quartz (O$_2$Si) (P3$_2$21, trigonal), pair made of a F-for-O substitution and an interstitial H atom (F$_{O}$–H$_{i}$), q = +1, S = 1/2, approximately C1 symmetry by r2SCAN on HSE06 geometries (remark: this charge is never the stable one) -> summed spin population Σρ(F) 0.00 electrons, summed spin population Σρ(H) 0.74 electrons, summed spin population Σρ(O) 0.24 electrons, summed spin population Σρ(Si) 0.02 electrons
m-HfO$_2$, pair made of a F-for-O substitution and an O vacancy (F$_{O}$–V$_{O}$), defect charge 0, S = 1/2, O positions (4 × Hf, d$_{avg}$ = 2.20 Å) and (3 × Hf, d$_{avg}$ = 2.08 Å), ~C1 point symmetry by PBEsol on HSE06 geometries -> summed spin population Σρ(F) 0.04 electrons, summed spin population Σρ(Hf) 0.68 electrons, summed spin population Σρ(O) 0.27 electrons
GaInO$_4$Zn (P2/m, monoclinic), pair made of an interstitial F atom and an interstitial F atom (F$_{i}$–F$_{i}$), row-ordered Ga/Zn, charge state -1, S = 1/2, approximate Cs symmetry by PBEsol on HSE06 geometries (remark: this charge is never the stable one) -> summed spin population Σρ(F) 0.01 electrons, summed spin population Σρ(Ga) -0.01 electrons, summed spin population Σρ(In) 0.00 electrons, summed spin population Σρ(O) 0.95 electrons, summed spin population Σρ(Zn) 0.05 electrons
HfZrO4 (Pc), F on O's site next to a vacancy of O, polar orthorhombic phase, Hf and Zr in alternate (001) planes, charge 0, spin 1/2, on the O site with 2 Hf and 1 Zr at a mean 2.11 Å and the O site with 2 Hf and 2 Zr at a mean 2.19 Å, about C1 symmetry by hybrid DFT (HSE06) -> summed spin population Σρ(F) 0.01 electrons, summed spin population Σρ(Hf) 0.33 electrons, summed spin population Σρ(O) 0.28 electrons, summed spin population Σρ(Zr) 0.39 electrons